Calculations on Ba2AgO2F (R-3m) with PBEsol yield a bulk modulus B$_0$ of 50 GPa.